DFT results

Calculations on AuNi2InSn4 in P-3m1 (-0.5% biaxial strain in the (11-20) plane) with GGA-PBEsol yield a N(E) within ~0.2 eV of E_F of 0.407 states/eV per atom, a strain energy E_s of 0.430 meV/atom and a mean in-plane stress σ_∥ (positive = tensile) of -0.721 GPa. With r²SCAN, we obtain for Sr2RhCoSi2 in P-4m2 a N(E) within ~0.2 eV of E_F of 0.479 states/eV per atom. With HSE06, we obtain for Au5Al3 in Cmmm a N(E) within ~0.2 eV of E_F of 0.180 states/eV per atom. With OFR2, we obtain for Li2NbO3 in Immm a N(E) within ~0.2 eV of E_F of 0.228 states/eV per atom. With GGA-PBEsol, we obtain for Nb3Ru in Pm-3n (-0.5% uniaxial strain along [111]) a N(E) within ~0.2 eV of E_F of 0.726 states/eV per atom, a strain energy E_s of 0.208 meV/atom and an axial stress under uniaxial loading (tensile positive) of -0.808 GPa. Calculations on FeCoNi2 in Pmmm with r²SCAN yield a N(E) within ~0.2 eV of E_F of 0.622 states/eV per atom, an avg. Fermi velocity v_F of 4.075 10⁵ m/s, a spin polarization around the Fermi energy of -59.93 % and a largest atomic spin magnetic moment of 2.930 Bohr magnetons. With LDA, we obtain for MnFe in P4/mmm (remark: doubtful) a N(E) within ~0.2 eV of E_F of 1.513 states/eV per atom and an avg. Fermi velocity v_F of 3.232 10⁵ m/s. Calculations on LaGaAsBi in C2221 with GGA-PBEsol (remark: doubtful) yield a N(E) within ~0.2 eV of E_F of 0.050 states/eV per atom. With LDA, we obtain for NbRu4Ge3 in I4/mmm a N(E) within ~0.2 eV of E_F of 0.863 states/eV per atom. With HSE06, we obtain for Hf3Zr2C4N in R3m a N(E) within ~0.2 eV of E_F of 0.125 states/eV per atom. Calculations on Y2NiAl4Ge2 in I4/mmm (-1.2% biaxial strain in the (110) plane) with MS-B86bl (remark: doubtful) yield a N(E) within ~0.2 eV of E_F of 0.353 states/eV per atom. With GGA-PBEsol, we obtain for L12 PdCu3 (+1.5% uniaxial strain along [110]) (remark: doubtful: the k-mesh, or the interpolation on it, may be too coarse) a N(E) within ~0.2 eV of E_F of 0.378 states/eV per atom and an avg. Fermi velocity v_F of 6.910 10⁵ m/s. With r2SCAN+SOC, we obtain for Pt2Ni in P-3m1 a N(E) within ~0.2 eV of E_F of 0.790 states/eV per atom, a largest atomic spin magnetic moment of 1.101 Bohr magnetons and a largest single-atom μ_orb (magnitude) of 0.050 Bohr magnetons. With GGA-PBEsol, we obtain for ScSi in Pnma a N(E) within ~0.2 eV of E_F of 0.497 states/eV per atom, a G_Hill of 79.04 GPa, an E_VRH of 190.8 GPa, a ν_VRH of 0.207, an aggregate compressional wave velocity V_P of 7.882 km s⁻¹ and an isotropic aggregate V_S of 4.790 km s⁻¹. With r²SCAN, we obtain for Cr2CoGe in F-43m (remark: doubtful) a N(E) within ~0.2 eV of E_F of 0.408 states/eV per atom, an avg. Fermi velocity v_F of 3.705 10⁵ m/s, a spin polarization around the Fermi energy of 87.21 % and a largest atomic spin magnetic moment of 2.933 Bohr magnetons. Calculations on FePt2Ga in I4/mmm (+2% uniaxial strain along [001], other dimensions held) with OFR2 yield a N(E) within ~0.2 eV of E_F of 0.406 states/eV per atom, an avg. Fermi velocity v_F of 5.465 10⁵ m/s, a spin polarization around the Fermi energy of -37.72 % and a largest atomic spin magnetic moment of 3.015 Bohr magnetons. Calculations on Pt3Pd2Cu in P-3m1 (at 9 GPa) with LDA yield a N(E) within ~0.2 eV of E_F of 1.403 states/eV per atom. With HSE06, we obtain for HfVSb in I4/mmm (-0.5% biaxial strain in the (110) plane) a N(E) within ~0.2 eV of E_F of 0.366 states/eV per atom, a strain energy E_s of 1.105 meV/atom and a mean in-plane stress σ_∥ (positive = tensile) of -1.879 GPa. With SOGGA, we obtain for BaPd2As2 in C2/m (at 3 GPa) (remark: doubtful) a N(E) within ~0.2 eV of E_F of 0.471 states/eV per atom. With vdW-DF2, we obtain for BeFe2Si in P4/mmm a N(E) within ~0.2 eV of E_F of 0.959 states/eV per atom, an avg. Fermi velocity v_F of 3.022 10⁵ m/s, a spin polarization around the Fermi energy of -55.29 %, a largest atomic spin magnetic moment of 0.589 Bohr magnetons, a ν_VRH of 0.277 and an aggregate compressional wave velocity V_P of 7.340 km s⁻¹. Calculations on tetragonal Mo2N (+3.6% shear strain between [110] and [001]) with SCAN yield a N(E) within ~0.2 eV of E_F of 0.650 states/eV per atom. With TM, we obtain for AgCdSeF in P4/nmm (on the lattice of AgPbSeF) a N(E) within ~0.2 eV of E_F of 0.153 states/eV per atom. Calculations on FePd3 in I4/mmm with r²SCAN yield a N(E) within ~0.2 eV of E_F of 0.517 states/eV per atom, an avg. Fermi velocity v_F of 3.892 10⁵ m/s, a spin polarization around the Fermi energy of -41.73 %, a G_Hill of 61.12 GPa, an E_VRH of 165.1 GPa and a C11 of 220.0 GPa. Calculations on Ni8Zn in I4/mmm (+2% uniaxial strain along [110], other dimensions held) with r²SCAN yield a N(E) within ~0.2 eV of E_F of 1.160 states/eV per atom, a spin polarization around the Fermi energy of -70.59 % and a largest atomic spin magnetic moment of 0.627 Bohr magnetons. With LDA, we obtain for Sr6Pt2Au in P-31m a N(E) within ~0.2 eV of E_F of 0.506 states/eV per atom. Calculations on FeCoPt in P63/mmc (at 1.5 GPa) with PBEsol+SOC yield a N(E) within ~0.2 eV of E_F of 0.545 states/eV per atom, a largest atomic spin magnetic moment of 2.755 Bohr magnetons and a largest single-atom μ_orb (magnitude) of 0.093 Bohr magnetons. Calculations on AuRh7 in Fm-3m with GGA-PBEsol yield a N(E) within ~0.2 eV of E_F of 1.618 states/eV per atom. With r²SCAN, we obtain for V3Rh3Co2 in Immm a N(E) within ~0.2 eV of E_F of 0.940 states/eV per atom, a spin polarization around the Fermi energy of -4.14 % and a largest atomic spin magnetic moment of 1.122 Bohr magnetons. With MS-PBEl, we obtain for Cu4Ag3Sn3 in P3m1 (-4.5% biaxial strain in the (0001) plane, other dimensions held) a N(E) within ~0.2 eV of E_F of 0.345 states/eV per atom. With r²SCAN, we obtain for Mg4IrCu3 in P4/mmm a N(E) within ~0.2 eV of E_F of 0.380 states/eV per atom, a G_Hill of 28.02 GPa, an E_VRH of 76.35 GPa, a C11 of 175.4 GPa, a C12 of 16.73 GPa and a C13 of 84.40 GPa. With GGA-PBEsol, we obtain for ordered W0.5Mo0.5 in Cmm2 (+3% biaxial strain in the (001) plane) a N(E) within ~0.2 eV of E_F of 0.567 states/eV per atom, a strain energy E_s of 38.21 meV/atom and a mean in-plane stress σ_∥ (positive = tensile) of 12.85 GPa. With GGA-PBEsol, we obtain for MnFePd3Ni3 in C2/m a N(E) within ~0.2 eV of E_F of 0.716 states/eV per atom, a spin polarization around the Fermi energy of -46.43 %, a G_Hill of 93.98 GPa, an E_VRH of 243.6 GPa, a largest atomic spin magnetic moment of 3.578 Bohr magnetons and a ν_VRH of 0.296.